Calculations on a C atom (in CH3; bonded to 3 H, and to Al of the surface) of reacted AlMe2(OiPr) (split into C4H10AlO (on Al and O) and CH3 (on Al)) on bare α-Al2O3(0001) (coverage 0.73 per nm²) with r2SCAN ΔSCF on r2SCAN+rVV10 geometries (remark: not checked against measurements; other products may be lower) yield an initial-state part of the C 1s shift (relative to C bonded to 3 H and Al in gaseous AlMe2(OiPr)) of 0.27 eV.